First-principles data

GaEu [No. 12] by HISS → calculated band gap 0.00 eV
Pd₂GeO₆, V_O× defect (next to 2 Ge and 1 Pd) in a sheet, 27-atom cell by LAK (remark: doubtful) → ionization energy 6.97 eV